DFT results

With HSE06+D3(BJ), we obtain for Nb3TeCl7 [P3m1] a calculated VBM–CBM gap of 1.6 eV.

Calculations on CuLaBaS2Se [Cmcm, #63] with PET-OMat-S (machine-learned potential) yield a heat of formation of -1.7 eV atom⁻¹.

With r²SCAN, we obtain for Fe3B [I-42m, #121] ((100) in-plane biaxial strain of -1.2%) a calculated VBM–CBM gap of 0.0 eV.

With HSE, we obtain for Sc8TiP6 [R-3] (at 1.5 GPa) a volume of 20 Å^3/atom.

With PET-OMat-S (machine-learned potential), we obtain for Ba2SbSiAs [P21/m, #11] a volume of 36 Å^3/atom.

With DFT-LDA, we obtain for In3Al3P2N3Sb [Pmm2, #25] (remark: doubtful: it includes the strain energy of another functional's geometry) a heat of formation of -0.3 eV atom⁻¹.

Calculations on Al4In2P5Sb [P3m1, #156] ((10-10) in-plane biaxial strain of +1.5%) with PET-MAD-S 1.6 (machine-learned potential) yield an E_strain of 4.497 meV atom⁻¹ and a ⟨σ∥⟩ (tension positive) of 1.986 GPa.

Calculations on TaSe5 [Cmcm, #63] (at 1.5 gigapascals) with rVV10 yield a near-Fermi-level density of states (DOS, window half-width ≈ 0.4 eV) of 0.415 states/eV per atom.

Calculations on ZrSn3SSe7 [Cm, #8] with rVV10 yield a bulk elastic modulus of 31 GPa.

With r²SCAN, we obtain for HfTiMo2O10 [P-1] (+0.8% uniaxial strain along [001]) a longest Hf–X distance (X = first-shell neighbor) of 2.129 Å and an average strain perpendicular to the loading direction of -0.116 %.

Calculations on NbCu2CoAl2 [Pmma] (+2% uniaxial strain along [010]) with TM yield a near-Fermi-level density of states (DOS, window half-width ≈ 0.4 eV) of 0.578 states/eV per atom.

Calculations on InRuF6 [R-3m, #166] with optB88-vdW (remark: not the ground state) yield a net magnetization of 0.4 μ_B/atom.

Calculations on ScMgS2 [R-3m, #166] with HSE12s yield an elastic constant C13 of 57.95 GPa, an elastic constant C33 of 162.4 GPa, an elastic constant C44 of 67.43 GPa, a Poisson's ratio from the Hill-averaged bulk and shear moduli of 0.236, a longitudinal wave velocity of the polycrystalline aggregate of 7.395 km s⁻¹ and a polycrystalline shear wave velocity of 4.347 km s⁻¹.

With r²SCAN, we obtain for GaMo2C [P-6m2, #187] (remark: doubtful: the average over energy may be far from the value at the Fermi level itself, and can even change the other way) a near-Fermi-level density of states (DOS, window half-width ≈ 0.2 eV) of 0.550 states/eV per atom.

Calculations on IrWO4 [Cmmm, #65] (+1% biaxial strain in (100), no Poisson relaxation) with LAK yield a near-Fermi-level density of states (DOS, window half-width ≈ 0.2 eV) of 0.234 states/eV per atom.

With PET-MAD-S 1.6 (machine-learned potential), we obtain for GaCu2BSe4 [Ama2, #40] (remark: without LO-TO splitting) a highest Γ-point phonon frequency of 629 cm-1.

Calculations on Mg2Y2Rh4SnSi3 [P-1] (P-1 order with 42% unlike pairs) with HISS yield a near-Fermi-level density of states (DOS, window half-width ≈ 0.4 eV) of 0.331 states/eV per atom.

With EAM (force field), we obtain for AlAg6Co [P4/mmm, #123] ((001) in-plane biaxial strain of +1.5%) an E_strain of 2.206 meV atom⁻¹ and a ⟨σ∥⟩ (tension positive) of 1.381 GPa.

Calculations on Fe9CoPt2 [C2/m] with SevenNet-l3i5 (machine-learned potential) yield a volume of 13 Å^3/atom.

With GGA-PBEsol, we obtain for SnZrSr2O6 [C2/m, #12] an electron effective mass of 0.51 m_e.

With r²SCAN, we obtain for Ga3Co2Mn [P4/mmm, #123] a heat of formation of -0.2 eV atom⁻¹.

Calculations on Zn4Pd3CuBa2 [C222, #21] with r²SCAN yield a near-Fermi-level density of states (DOS, window half-width ≈ 0.2 eV) of 0.434 states/eV per atom.

Calculations on NbWS4 [P-6m2, #187] with rev-vdW-DF2 yield a volumetric mass density of 6.033 g/cm^3, an average nearest-neighbor distance of 2.445 Å, a lattice parameter a of 3.244 Å, a length of lattice vector c of 12.23 Å and a mean distance d_avg of the 6 nearest atoms from the Nb site of 2.459 Å.

Calculations on Ga2RuZr6 [P-62m, #189] with GGA-PBEsol yield a near-Fermi-level density of states (DOS, window half-width ≈ 0.2 eV) of 0.990 states/eV per atom, a polycrystalline shear modulus in the Voigt-Reuss-Hill approximation of 50.85 GPa, a Hill Young's modulus EH of 133.6 GPa, an elastic constant C11 of 187.2 GPa, an elastic constant C12 of 79.69 GPa and an elastic constant C13 of 93.97 GPa.